First-principles data

- La6AsP3Se2 (C2, #5): optB88-vdW (remark: doubtful: it includes the strain energy of another functional's geometry) alloy formation enthalpy from the Immm parent compounds La3As2Se and La3P2Se 1.448 meV per atom